Crystal	Symmetry	System	Method	Remark	Result
gaseous TaCl4(OH)	-	name: tetrachloro(hydroxo)tantalum	ωB97M-V//ωB97X-D3(BJ)	-	Ta 5d component of the MO hosting the attached electron after geometry relaxation of the anion 68 %; Cl 3p component of the MO hosting the attached electron after geometry relaxation of the anion 24 %; proportion of the additional electron's orbital in the relaxed negative ion not described by the free atoms' occupied shells 8 %; root-mean-square (RMS) radius of the orbital occupied by the extra electron in the geometry-optimized anion 1.7 angstrom
P21/c Hf0.5Zr0.5O2 with 6.25% of the cations replaced by Y, charge-balanced by O vacancies at 1.56% site concentration	-	polar-phase (001) in-plane lattice, ε∥ = -2%, this phase in its lowest-energy epitaxial orientation, single quasirandom Hf15Zr15Y2O63 supercell	HSE06 on r2SCAN+rVV10 geometries	not checked against measurements	energy relative to the polar o-phase (Pca2_1) film -36.9 meV per formula unit
In-Ga-Zn oxide (amorphous, 1:1:4 metal atomic ratio)	-	O atom (bonded to 1 Ga and 2 Zn; 2.69 Å from the defect) at an O vacancy (charge 0; the missing O was bonded to 1 In and 3 Zn; nearest metals Zn at 1.5 Å, Zn at 1.7 Å, Zn at 1.8 Å, In at 2.3 Å and Zn at 3.3 Å)	r2SCAN	such values missed their lab check; a learned potential made the glass	¹⁷O QCC (C_Q) 5.01 MHz; η (EFG) 0.67
gaseous Mo(OH)3	-	name: trihydroxomolybdenum	binary-encounter-Bethe (BEB) theory on Hartree-Fock orbitals with an ωB97M-V threshold	not checked against measurements; Hartree-Fock's electronic state may differ from DFT's	Maxwellian-averaged ionization rate coefficient at an electron temperature of 2 eV 2.2e-16 m³/s; Maxwellian-averaged ionization rate coefficient at an electron temperature of 3 eV 1.7e-15 m³/s; Maxwellian-averaged ionization rate coefficient at an electron temperature of 5 eV 1.1e-14 m³/s; Maxwellian-averaged ionization rate coefficient at an electron temperature of 10 eV 5.9e-14 m³/s
a-In2O3 with interstitial O	-	at a site where it rests at charge 0 as a peroxide ion, with O bonded to In at 2.24 Å, In at 2.37 Å, In at 2.47 Å, and O bonded to In at 2.28 Å, In at 2.29 Å, In at 2.31 Å, Fermi level at the conduction band minimum, against ½O2	HSE06	a learned potential made the glass; not checked against measurements, and a related check on crystals missed; one site in one model	formation energy of the defect in the 0 charge state 0.61 eV; formation energy of the defect in the -2 charge state -0.21 eV
wurtzite-type AlN with zinc substituted on 8.33% and silicon on 8.33% of the cation sites	-	film orientation (0001), biaxial strain -3%, one Al40Zn4Si4N48 SQS, switching path: uniform, via layered hexagonal	LDA	the same calculation in r2SCAN+rVV10 missed its lab check; real films switch at far lower fields	theoretical intrinsic coercivity from the steepest slope of the polarization-reversal path, forward 53.4 MV/cm; intrinsic switching field from the maximum slope of the energy path, backward 54.3 MV/cm
shandite-type Rh3Pb2Se2	-	r2SCAN-optimized geometry	r2SCAN + Boltzmann transport with a constant mean free path	not checked against measurements	Δρ⊥/ρ0 (orbital, averaged over three axes, Bλ = 100 T·nm) 1.1 %; Δρ⊥/ρ0 (orbital, averaged over three axes, Bλ = 1000 T·nm) 33 %; relative resistivity change from orbital motion in a longitudinal magnetic field, averaged over three axes at Bℓ = 100 T nm 0.74 %; relative resistivity change from orbital motion in a longitudinal magnetic field, averaged over three axes at Bℓ = 1000 T nm 23 %
bare Ru(0001)	-	reaction Hf(NMe2)4 → Hf(NMe2)3* + NMe2* (Hf(NMe2)4 = tetrakis(dimethylamido)hafnium) at a full inhibitor layer of 2,2,6,6-tetramethyl-3,5-heptanedione (enol) (bound by Hthd → C11H19O2* + ½ H2; 1.9 per nm²), 1.57 nm² cell, gas at 10 Pa	transition-state theory on r2SCAN+rVV10	not checked against measurements; from a constrained structure, not a true saddle; with estimated vibrations	lg(A/s⁻¹) for the forward reaction of the adsorbed reactant, T = 250 °C 8.6; log10[k(250 °C)/s⁻¹] for the adsorbed precursor state reacting -36.8
0.25 ML O(fcc)/Ir(111)-(2×2)	-	F atom (bonded to Mo; one of 4 alike) of intact adsorbed MoF6, 0.98 nm⁻² coverage	r2SCAN+rVV10	partly dissociated, with a bond stretched by over 18%; a bond of the surface opens	F-Mo bond distance 1.85 angstrom; Δz above the uppermost heavy atom of the adsorbate-free surface 2.6 angstrom
bare (100) face of W	-	one impact of a neutral 25 eV He atom, incident along the normal, on a line that passes 0.35 Å from W 1.5 Å below the top and 1.87 Å from W 3.1 Å below the top, slab at 0 K, at the moment of the greatest force on the projectile	r2SCAN+rVV10 on r2SCAN geometries	not checked against measurements; one trajectory, not a mean	potential energy relative to the slab at rest and the projectile at infinity 21.61 eV
In-Ga-Zn oxide (amorphous, 4:1:1 metal atomic ratio)	-	O atom (neighbours In at 2.10 Å (which has 5 O), In at 2.12 Å (5 O), In at 2.12 Å (5 O), In at 2.52 Å (6 O); 2.74 Å from the defect) at an O vacancy (charge +2; the missing O was bonded to 3 In and 1 Zn; nearest metals In at 2.3 Å, In at 2.4 Å, In at 2.4 Å, Zn at 2.7 Å and Ga at 3.6 Å)	HSE06 on r2SCAN geometries	such values missed their lab check; a learned potential made the glass; includes a lasting rearrangement of the glass	¹⁷O QCC (C_Q) 2.96 MHz; η (EFG) 0.79
GaN (wurtzite, P6_3mc)	-	-3% biaxial strain in the (0001) plane of the film	r2SCAN+rVV10	-	average Bader charge per Ga atom 1.68 e; average Bader charge per N atom -1.68 e
freestanding (001)-oriented HfO2 thin film 6 cation layers thick, cut from the ferroelectric orthorhombic Pca2_1 phase	-	spontaneous polarization along c, positive termination gains 1 F⁻ and negative termination gains 1 H⁺, both per 26 Å²	r2SCAN on r2SCAN+rVV10 geometries	not checked against measurements; rough, as the bare film leaves this phase	adsorption energy ΔE_ads of HF on the bare slab, normalized per pair of surface charges added (negative if stabilizing) -0.948 eV
TaSi2 (tantalum disilicide)	#180	carbon-on-silicon substitution (C_Si)	r2SCAN	-	point-defect relaxation volume from a 243-site supercell calculation -6.7 Å³; shortest defect–Ta distance 2.41 angstrom; off-center displacement of the C defect atom 0.13 angstrom; Q_Bader(C), defect atom -1.21 e
amorphous In-Ga-Zn oxide (In:Ga:Zn = 2:1:1)	-	Ga atom (neighbours O at 1.81, 1.82 and 1.91 Å; H at 1.57 Å; nearest metal Ga at 2.85 Å; 1.57 Å from the defect) at an O vacancy holding two H (charge 0; as two H on metals; the missing O was bonded to 1 In, 1 Ga and 2 Zn; nearest metals In at 1.9 Å, Ga at 2.0 Å, Zn at 2.1 Å, Zn at 2.2 Å and Zn at 3.6 Å)	HSE06 on r2SCAN geometries	such values missed their lab check; a learned potential made the glass; the sign means little, as η is near 1	NQCC C_Q for Ga-71 21.7 MHz; η (EFG) 0.90
amorphous InGaZnO4 quenched at 3 K/ps	-	O atom (bonded to 2 In and 1 Ga; to 2 In, 1 Ga and 1 Zn without the defect; 2.92 Å from the defect) at an O vacancy (charge 0; the missing O was bonded to 3 In; nearest metals In at 1.7 Å, In at 2.1 Å, In at 2.4 Å, Ga at 2.9 Å and Ga at 3.5 Å)	HSE06 on r2SCAN geometries	such values missed their lab check; a learned potential made the glass	¹⁷O QCC (C_Q) 3.59 MHz